With TASK, we obtain for a Si dangling bond (backed by three N) with added Br near the interface of Si3N4 on the polar faces of GaN (1.0 Å into the amorphous Si3N4 from interface 2, the N face, (000-1), of GaN against Si3N4) (remark: one site in one model; a lower structure may be missing; the defect moves or rebonds away from this site; the same calculation in HSE06 missed its lab check) a transition level above valence band of GaN (+1/0) of 1.27 eV.